Crystal & Symmetry & Method & Result \\
\hline
Cs2CaF4 & I4/mmm & GGA-PBE & cell volume per atom 22.4 A^3/atom \\
GeSi3As & P-3m1 & HSE & computed energy gap 0.60 eV \\